{"formula": "pristine Mo(110) after an uptake of 21.5 H atoms nm⁻²", "case": "recoil ejection of H from the surface, 2.728 eV H recoil perpendicular to and away from the surface, outermost site, 2 H–Mo surface bonds, cell area 0.84 nm², 0 K, one run", "xc": "r2SCAN molecular dynamics", "gain in potential energy (at 2.45 fs) [eV]": 0.64, "gain in potential energy (at 5.54 fs) [eV]": 1.69, "gain in potential energy (at 10.3 fs) [eV]": 2.31, "gain in potential energy (at 17.54 fs) [eV]": 2.46, "gain in potential energy (at 25.28 fs) [eV]": 2.50}